[PBEsol] Co2FeSi (110) (Fm-3m, no. 225), t_film = 3.9 Å: surface energy = 2.29 J/m²